single Sn adatom on a free-standing pristine 1T-HfS2 monolayer, adsorbed state, relaxed by r2SCAN+rVV10 (remark: this method missed its lab check) -> normal distance to the central plane of the 2D layer 3.25 Å
o-HfO2(100) on a-SiO2, mean line of the regular Hf atoms inside the orthorhombic HfO2 in a stack by r2SCAN ΔSCF on HSE06 geometries (remark: one small model of the interface) -> difference of the Hf 4f binding energy from that of gaseous HfF4 (the solid's counted from the valence band maximum of orthorhombic HfO2, and the gas's from the vacuum level) -10.83 eV
clean Cu(110), reaction H2 → H* + H*, surface cell area 1.08 nm² by optB88-vdW//r2SCAN+rVV10 (remark: not checked against measurements) -> E(adsorbed products) − E(separated reactants) -0.25 eV
amorphous mixed oxide of indium, gallium and zinc in the atomic proportions 1:2:1, O atom (neighbours Ga at 2.00 Å (which has 5 O), Zn at 2.10 Å (5 O), In at 2.11 Å (5 O), In at 2.12 Å (5 O)), quenched sample no. 2, free of defects, convolved with a 1 eV broadening function, energies calibrated on the observed peak of ZnO by r2SCAN with a full core hole (remark: not checked against measurements; a learned potential made the glass) -> O K-edge absorption intensity at the top of peak 1 of 4 (as a cross section) 0.77 Mb, oxygen K-edge photoabsorption cross section at peak 2 of 4 0.87 Mb, O K-edge absorption cross section at the 3rd of 4 peaks 0.69 Mb, O K-edge absorption cross section at the 4th of 4 peaks 0.45 Mb
gaseous TaCl3(OiPr), name: trichloro(isopropoxo)tantalum by ωB97X-D3(BJ) -> distance between the central Ta atom and a coordinating Cl atom 2.302 Å, interatomic distance d(Ta-O) 1.847 Å, smallest Cl–Ta–Cl bond angle 100 deg, widest Cl–Ta–Cl angle 127 deg, min ∠Cl-Ta-O 101 deg, largest ∠Cl–Ta–O 129 deg
the gas-phase dissociative ionization e⁻ + ZnCl2(NMe3) → ZnCl2 + NMe3⁺ + 2 e⁻ by B2GP-PLYP-D3(BJ)//ωB97X-D3(BJ) (remark: not checked against measurements) -> thermochemical threshold at 0 K 8.84 eV
hydroxylated α-Al2O3(0001) with a bridging OH density of 15.3 nm⁻², band of the bend of OH bonded to two Al and Hf (the 2nd highest in wavenumber of 3 such; one mode per cell) at the reacting site after the step O-H* + Hf(MeCp)2Me(OMe) → O-Hf(MeCp)2(OMe)* + CH4, 1.4 nm² surface cell by rev-vdW-DF2 (remark: such values missed their lab check in r2SCAN+rVV10; the product may have lower forms) -> ω_harm 1070 cm-1
CH3N(CH3)NH* dissociation into N(CH3)2* + NH* on the nitrogen-terminated (10-11) surface of ε-TaN by optB88-vdW//rev-vdW-DF2 (remark: not checked against measurements) -> ΔE_rxn (species adsorbed separately) -2.56 eV
gas-phase reaction AlBr3(SMe2) → AlBr3 + Me2S by a collision-limit estimate on r2SCAN-D4//PBE0-D3(BJ) (remark: not checked against measurements) -> log₁₀ of the upper-bound high-pressure-limit rate coefficient in s⁻¹ at 200 °C 4.7, log₁₀ of the upper-bound high-pressure-limit rate coefficient in s⁻¹ at 300 °C 7.1, log₁₀ of the upper-bound high-pressure-limit rate coefficient in s⁻¹ at 400 °C 8.8
Ge-doped polar orthorhombic (Pca2_1) Hf0.5Zr0.5O2 with Ge on 3.12% of the cation sites and uncompensated vacancies on 3.12% of the O sites, zero stress, single Zr16Hf15GeO62 SQS, single domain, axis 1 ∥ long axis, axis 3 ∥ P (fluorite reference) by DFT (r2SCAN) (remark: not checked against measurements) -> piezoelectric tensor element e33 -1.36 C m⁻², piezoelectric tensor element e31 -1.79 C m⁻², piezoelectric tensor element e32 -1.76 C m⁻², piezoelectric tensor element e15 -0.28 C m⁻², piezoelectric tensor element e24 0.66 C m⁻²
quartz (silicon(IV) oxide) (P3_221), complex formed by fluorine on the oxygen site and boron on the silicon site, charge -1, spin 1/2, about C1 symmetry, nucleus: F with 1 B at 1.48 Å, part of the defect, 2.1 Å from the atom with the most spin by DD-PBE0 on HSE06 geometries (remark: this charge is never the stable one) -> isotropic ¹⁹F hyperfine coupling constant 1048 MHz, anisotropic ¹⁹F hyperfine constant b (A∥ = a + 2b) 119 MHz, atomic spin population (Voronoi partitioning) 0.106 electrons
the gas-phase reaction [In(OMe)]2 → 2 In(OMe) by a collision-limit estimate on PBE0-D3(BJ) (remark: not checked against measurements) -> log₁₀ of the upper-bound high-pressure-limit rate coefficient in s⁻¹ at 200 °C 1.7, log₁₀ of the upper-bound high-pressure-limit rate coefficient in s⁻¹ at 300 °C 4.5, log₁₀ of the upper-bound high-pressure-limit rate coefficient in s⁻¹ at 400 °C 6.5